Li3H2At (I4/mmm)
functional: PET-MAD-S 1.6 (machine-learned potential)
cell volume per atom: 15.3 A^3/atom

Li6ZrSn (Amm2), in the Mg6ZrSn lattice
functional: r²SCAN
mean nearest-neighbor separation: 3.022 angstrom
⟨dNN⟩ (Li site, 12-fold coordination): 3.162 angstrom

Cs4OI2 (I4/mmm)
functional: AM05
cell volume per atom: 47.8 A^3/atom

Mg2CdZnSe4 (Amm2)
functional: GGA-PBEsol
bulk elastic modulus: 52 GPa